* CsUO3Br in P21/m, No. 11: r²SCAN largest normal-mode wavenumber at the simulation cell's Brillouin-zone center 839.9 1/cm
* ordered CuI0.75Cl0.25 in P-43m, No. 215: LDA largest normal-mode wavenumber at the simulation cell's Brillouin-zone center 230.1 1/cm, mixing enthalpy with respect to F-43m CuI and F-43m CuCl 24.75 meV atom⁻¹
* NaCu2CaYS4 in P-42m, No. 111: PET-OMAD-S (machine-learned potential) largest normal-mode wavenumber at the simulation cell's Brillouin-zone center 381.9 1/cm
* Sn3TeSeS4, sheet: r²SCAN largest normal-mode wavenumber at the simulation cell's Brillouin-zone center 329.8 1/cm, ΔE_mix vs. isostructural 2D Sn3Se2S4 and 2D Sn3Te2S4 4.271 meV atom⁻¹